## tetragonal Ga<sub>2</sub>Rh<sub>2</sub>La (P4/nmm, No. 129)
r2SCAN results
resistivity temperature coefficient α at 300 K: 0.34 % per K
electrical resistivity at 77 K: 16 uOhm cm
electrical resistivity ρ at 300 K of a 8 nm wire oriented along the most favourable of the three axes: 68 uOhm cm
electronic mean free path λ at T = 300 K weighted by contribution to the current: 2.7 nm
Drude relaxation time at 300 K: 4.8 fs
κ<sub>el</sub> at 300 K from the Wiedemann–Franz relation: 10 W/(m·K)

## SrCu2Ga (R-3m)
r2SCAN results
resistivity temperature coefficient α at 300 K: 0.35 % per K
electrical resistivity at 77 K: 2.9 uOhm cm
electrical resistivity ρ at 300 K of a 8 nm wire oriented along the most favourable of the three axes: 16 uOhm cm
electronic mean free path λ at T = 300 K weighted by contribution to the current: 8.8 nm
Drude relaxation time at 300 K: 10 fs
κ<sub>el</sub> at 300 K from the Wiedemann–Franz relation: 51 W/(m·K)

## B2 MgDy
r2SCAN results
resistivity temperature coefficient α at 300 K: 0.35 % per K
electrical resistivity at 77 K: 8.3 uOhm cm
electrical resistivity ρ at 300 K of a 8 nm wire oriented along the most favourable of the three axes: 58 uOhm cm
electronic mean free path λ at T = 300 K weighted by contribution to the current: 2.9 nm
Drude relaxation time at 300 K: 6.8 fs
κ<sub>el</sub> at 300 K from the Wiedemann–Franz relation: 17 W/(m·K)

## NiAs-type CuSn (P63/mmc)
r2SCAN results
resistivity temperature coefficient α at 300 K: 0.35 % per K
electrical resistivity at 77 K: 1.2 uOhm cm
electrical resistivity ρ at 300 K of a 8 nm wire oriented along the most favourable of the three axes: 17 uOhm cm
electronic mean free path λ at T = 300 K weighted by contribution to the current: 16 nm
Drude relaxation time at 300 K: 12 fs
κ<sub>el</sub> at 300 K from the Wiedemann–Franz relation: 120 W/(m·K)

## AlTiN2 (P4/mmm)
r2SCAN results
resistivity temperature coefficient α at 300 K: 0.43 % per K
electrical resistivity at 77 K: 1.2 uOhm cm
electrical resistivity ρ at 300 K of a 8 nm wire oriented along the most favourable of the three axes: 20 uOhm cm
electronic mean free path λ at T = 300 K weighted by contribution to the current: 8.8 nm
Drude relaxation time at 300 K: 10 fs
κ<sub>el</sub> at 300 K from the Wiedemann–Franz relation: 55 W/(m·K)

## tetragonal InCuPt<sub>2</sub> (P4/mmm, No. 123)
PBEsol + SOC results
resistivity temperature coefficient α at 300 K: 0.35 % per K
electrical resistivity at 77 K: 1.7 uOhm cm
electrical resistivity ρ at 300 K of a 8 nm wire oriented along the most favourable of the three axes: 18 uOhm cm
electronic mean free path λ at T = 300 K weighted by contribution to the current: 20 nm
Drude relaxation time at 300 K: 26 fs
κ<sub>el</sub> at 300 K from the Wiedemann–Franz relation: 87 W/(m·K)

## CaIr2Si2 (I4/mmm)
PBEsol + SOC results
resistivity temperature coefficient α at 300 K: 0.39 % per K
electrical resistivity at 77 K: 1.6 uOhm cm
electrical resistivity ρ at 300 K of a 8 nm wire oriented along the most favourable of the three axes: 27 uOhm cm
electronic mean free path λ at T = 300 K weighted by contribution to the current: 14 nm
Drude relaxation time at 300 K: 21 fs
κ<sub>el</sub> at 300 K from the Wiedemann–Franz relation: 59 W/(m·K)

## orthorhombic Ta<sub>2</sub>C (Pnnm, No. 58)
PBEsol + SOC results
resistivity temperature coefficient α at 300 K: 0.40 % per K
electrical resistivity at 77 K: 4.7 uOhm cm
electrical resistivity ρ at 300 K of a 8 nm wire oriented along the most favourable of the three axes: 62 uOhm cm
electronic mean free path λ at T = 300 K weighted by contribution to the current: 9.6 nm
Drude relaxation time at 300 K: 23 fs
κ<sub>el</sub> at 300 K from the Wiedemann–Franz relation: 22 W/(m·K)

## tetragonal MoW<sub>6</sub>Nb (P4/mmm, No. 123)
r2SCAN results
resistivity temperature coefficient α at 300 K: 0.37 % per K
electrical resistivity at 77 K: 0.72 uOhm cm
electrical resistivity ρ at 300 K of a 8 nm wire oriented along the most favourable of the three axes: 20 uOhm cm
electronic mean free path λ at T = 300 K weighted by contribution to the current: 21 nm
Drude relaxation time at 300 K: 20 fs
κ<sub>el</sub> at 300 K from the Wiedemann–Franz relation: 120 W/(m·K)

## orthorhombic Al<sub>2</sub>Ru<sub>3</sub>B<sub>2</sub> (Cmmm, No. 65)
r2SCAN results
resistivity temperature coefficient α at 300 K: 0.37 % per K
electrical resistivity at 77 K: 7.0 uOhm cm
electrical resistivity ρ at 300 K of a 8 nm wire oriented along the most favourable of the three axes: 50 uOhm cm
electronic mean free path λ at T = 300 K weighted by contribution to the current: 6.6 nm
Drude relaxation time at 300 K: 7.2 fs
κ<sub>el</sub> at 300 K from the Wiedemann–Franz relation: 18 W/(m·K)

## hexagonal SnPtSm (P-62m, No. 189)
r2SCAN results
resistivity temperature coefficient α at 300 K: 0.34 % per K
electrical resistivity at 77 K: 7.4 uOhm cm
electrical resistivity ρ at 300 K of a 8 nm wire oriented along the most favourable of the three axes: 34 uOhm cm
electronic mean free path λ at T = 300 K weighted by contribution to the current: 11 nm
Drude relaxation time at 300 K: 19 fs
κ<sub>el</sub> at 300 K from the Wiedemann–Franz relation: 21 W/(m·K)

## hexagonal GaV<sub>4</sub>C<sub>3</sub> (P6<sub>3</sub>/mmc, No. 194)
r2SCAN results
resistivity temperature coefficient α at 300 K: 0.46 % per K
electrical resistivity at 77 K: 2.2 uOhm cm
electrical resistivity ρ at 300 K of a 8 nm wire oriented along the most favourable of the three axes: 41 uOhm cm
electronic mean free path λ at T = 300 K weighted by contribution to the current: 6.9 nm
Drude relaxation time at 300 K: 22 fs
κ<sub>el</sub> at 300 K from the Wiedemann–Franz relation: 22 W/(m·K)

## ScAu3 (Pmmn)
PBEsol + SOC results
resistivity temperature coefficient α at 300 K: 0.35 % per K
electrical resistivity at 77 K: 3.5 uOhm cm
electrical resistivity ρ at 300 K of a 8 nm wire oriented along the most favourable of the three axes: 29 uOhm cm
electronic mean free path λ at T = 300 K weighted by contribution to the current: 11 nm
Drude relaxation time at 300 K: 15 fs
κ<sub>el</sub> at 300 K from the Wiedemann–Franz relation: 41 W/(m·K)

## Ru5Si3 (Pbam)
r2SCAN results
resistivity temperature coefficient α at 300 K: 0.37 % per K
electrical resistivity at 77 K: 12 uOhm cm
electrical resistivity ρ at 300 K of a 8 nm wire oriented along the most favourable of the three axes: 55 uOhm cm
electronic mean free path λ at T = 300 K weighted by contribution to the current: 2.3 nm
Drude relaxation time at 300 K: 6.8 fs
κ<sub>el</sub> at 300 K from the Wiedemann–Franz relation: 9.7 W/(m·K)

## hexagonal TlPdLa (P-62m, No. 189)
r2SCAN results
resistivity temperature coefficient α at 300 K: 0.34 % per K
electrical resistivity at 77 K: 16 uOhm cm
electrical resistivity ρ at 300 K of a 8 nm wire oriented along the most favourable of the three axes: 58 uOhm cm
electronic mean free path λ at T = 300 K weighted by contribution to the current: 3.3 nm
Drude relaxation time at 300 K: 6.5 fs
κ<sub>el</sub> at 300 K from the Wiedemann–Franz relation: 10 W/(m·K)

## Sc3Ge2 (P4/mbm)
r2SCAN results
resistivity temperature coefficient α at 300 K: 0.37 % per K
electrical resistivity at 77 K: 8.7 uOhm cm
electrical resistivity ρ at 300 K of a 8 nm wire oriented along the most favourable of the three axes: 65 uOhm cm
electronic mean free path λ at T = 300 K weighted by contribution to the current: 2.9 nm
Drude relaxation time at 300 K: 8.0 fs
κ<sub>el</sub> at 300 K from the Wiedemann–Franz relation: 11 W/(m·K)

## B11 AgTi
r2SCAN results
resistivity temperature coefficient α at 300 K: 0.36 % per K
electrical resistivity at 77 K: 1.6 uOhm cm
electrical resistivity ρ at 300 K of a 8 nm wire oriented along the most favourable of the three axes: 18 uOhm cm
electronic mean free path λ at T = 300 K weighted by contribution to the current: 19 nm
Drude relaxation time at 300 K: 24 fs
κ<sub>el</sub> at 300 K from the Wiedemann–Franz relation: 71 W/(m·K)

## rhombohedral Zn<sub>17</sub>Nd<sub>2</sub> (R-3m, No. 166)
r2SCAN results
resistivity temperature coefficient α at 300 K: 0.35 % per K
electrical resistivity at 77 K: 3.2 uOhm cm
electrical resistivity ρ at 300 K of a 8 nm wire oriented along the most favourable of the three axes: 39 uOhm cm
electronic mean free path λ at T = 300 K weighted by contribution to the current: 12 nm
Drude relaxation time at 300 K: 15 fs
κ<sub>el</sub> at 300 K from the Wiedemann–Franz relation: 41 W/(m·K)

## monoclinic Zr<sub>4</sub>C<sub>3</sub> (C2/m, No. 12)
r2SCAN results
resistivity temperature coefficient α at 300 K: 0.46 % per K
electrical resistivity at 77 K: 2.2 uOhm cm
electrical resistivity ρ at 300 K of a 8 nm wire oriented along the most favourable of the three axes: 39 uOhm cm
electronic mean free path λ at T = 300 K weighted by contribution to the current: 7.6 nm
Drude relaxation time at 300 K: 15 fs
κ<sub>el</sub> at 300 K from the Wiedemann–Franz relation: 24 W/(m·K)

## BaMg2Au2 (I4/mmm)
PBEsol + SOC results
resistivity temperature coefficient α at 300 K: 0.35 % per K
electrical resistivity at 77 K: 3.7 uOhm cm
electrical resistivity ρ at 300 K of a 8 nm wire oriented along the most favourable of the three axes: 30 uOhm cm
electronic mean free path λ at T = 300 K weighted by contribution to the current: 9.8 nm
Drude relaxation time at 300 K: 14 fs
κ<sub>el</sub> at 300 K from the Wiedemann–Franz relation: 41 W/(m·K)

## hexagonal Ir<sub>3</sub>VCa<sub>2</sub> (P6<sub>3</sub>/mmc, No. 194)
r2SCAN results
resistivity temperature coefficient α at 300 K: 0.36 % per K
electrical resistivity at 77 K: 5.8 uOhm cm
electrical resistivity ρ at 300 K of a 8 nm wire oriented along the most favourable of the three axes: 34 uOhm cm
electronic mean free path λ at T = 300 K weighted by contribution to the current: 5.9 nm
Drude relaxation time at 300 K: 9.7 fs
κ<sub>el</sub> at 300 K from the Wiedemann–Franz relation: 21 W/(m·K)